At the vdW-DF level, a sheet of Ga8TeSe3S4 (remark: doubtful: it includes the strain energy of another functional's geometry) shows a mixing enthalpy ΔH_mix with respect to Ga₂SeS and Ga₂TeS in the same 2D structure of -0.422 meV atom⁻¹.
According to r2SCAN+rVV10, V₃MoO₆ (vanadium molybdenum oxide) (R3, rhombohedral) (remark: doubtful: it includes the strain energy of another functional's geometry) has a formation energy of -2.43 eV atom⁻¹.
At the PBE level, the Ag-Pb-Au-Bi compound Ag₃Pb₃AuBi (Pmm2, orthorhombic) shows a density of states N(E) averaged over approximately EF ± 0.4 eV of 0.379 states/eV per atom.
At the r2SCAN+D3(BJ) level, an isolated sheet of In₂SeS (R3m, rhombohedral) (2L) shows an E_vac − E_CBM of 4.47 eV.
At the r2SCAN level, the (010) facet of Ge₃Sn (P2₁/m, monoclinic) (8.2 Å thick hydrogen-passivated film) shows a VBM depth below vacuum of 4.82 eV.
According to PBEsol, a neutral Nb vacancy in TiTa2NbC4 (P2/m) (32-atom cell) has an average outward breathing displacement of the defect's nearest neighbours of 0.029 angstrom and a maximum host-atom displacement Δr_max of 0.112 angstrom.
At the PBE+D3(BJ) level, an isolated sheet of 1T-hafnium diselenide (P-3m1, trigonal) (1 layer thick) shows a cleaving energy of 0.43 J/m².
At the HSEsol level, the W_Mo defect in molybdenite (molybdenum disulfide) (P6₃/mmc, hexagonal) (1 of 8 replaced) (remark: doubtful: the step to a band edge, which was taken from another method's bands, may not hold here) shows a calculated largest Eg near the Fermi energy of 1.328 eV and a calculated HOMO-LUMO gap of 1.328 eV.
At the PBE+D3(BJ) level, the (11-20) facet of In₂GaAs₃ (indium gallium arsenide) (P3m1, trigonal) (4.2-Å-thick slab) shows a VBM depth below vacuum of 5.01 eV.
According to r2SCAN+rVV10, the neutral Liᵢ defect in β-tin nitride (28-atom simulation cell) (remark: doubtful) has a total magnetic moment per cell of 0.174 Bohr magnetons and a largest local spin magnetic moment μ_spin of 0.009 Bohr magnetons.
At the PBEsol level, the (100) facet of YSc₂InN₄ (yttrium scandium indium nitride) (I4/mmm, tetragonal) (4.6-Å-thick slab) shows a VBM depth below vacuum of 3.54 eV.
According to r2SCAN, the (11-20) surface of PbSnSeTe (R3m) (4.4 Å film) has an E_vac − E_CBM of 3.43 eV.
According to MS2, Y substituting for Ca in cotunnite-type CaH2 (Pnma) (1 in 8) (remark: doubtful: it includes the strain energy of another functional's geometry) has a ΔE_sub of 0.59 eV.
According to PW91, the (110) facet of TeSe (P4/mmm, tetragonal) (11.5-Å-thick slab) has a work function of 4.88 eV.
At the PBEsol level, the (100) surface of GeSc2Te4 (I-4m2) (5.9 Å film) shows an E_vac − E_CBM of 4.17 eV.
According to rev-vdW-DF2, the (10-10) surface of 2H-SiC (P63mc) (10.7 Å film, hydrogen-capped) has a VBM depth below vacuum of 5.13 eV.
According to PBE, the (11-20) facet of Co-Pd compound CoPd (R-3m, rhombohedral) (5.4-Å-thick slab) has a surface energy of 1.66 J/m².
According to HSE06@PBE, an isolated sheet of MoW₂S₅Se (Cm, monoclinic) (2L) has a calculated electronic band gap of 1.75 eV.
According to optB88-vdW, an isolated sheet of MoWAs₂I₂ (remark: doubtful) has a work function of 3.18 eV.
According to PBEsol, the Ga_Pb defect in Ta-Sn-Pb compound Ta₆SnPb (Pm-3, cubic) (1 of 4 replaced) has a lattice parameter a of 5.267 angstrom, a ⟨dNN⟩ (dopant site, 12-fold coordination) of 2.863 angstrom and a relative variation of the volume per atom of -1.042 %.
According to PBE+D3, the Br_Se defect in a sheet of tin diselenide (12.5% Br substitution) (remark: doubtful) has a work function of 5.22 eV.
According to PET-OMat-S (machine-learned potential), the (001) surface of KNaTe (Pnma) (18.7 Å film) has a surface energy of 0.26 J/m².
According to PBE, the (100) surface of rutile VO2 (P42/mnm) (6.9 Å film) has a density of states N(E) averaged over approximately EF ± 0.2 eV of 0.410 states/eV per atom, a degree of spin polarisation around EF of 95.26 % and a largest local spin magnetic moment μ_spin of 1.176 Bohr magnetons.
According to PBE, Pb₃C₂Ge (P3m1, trigonal) has a V/N of 23.4 Å³ per atom.